Simulation summary

Formula & Space group & Theory & Remark & Result \\
\hline
W$_2$V$_2$SSe$_7$ & P3m1 & TASK & - & magnetic moment 0.17 μB per atom \\
Ag2CrInO4 & C2/m & DFT (PBEsol) & not the ground state & unit-cell edge length a 5.393 Å; lattice constant b 3.126 Å; c 12.43 Å; mass density 7.079 g cm⁻³; mean nearest-neighbor separation 2.059 Å; lattice angle β of the conventional cell 90.20 ° \\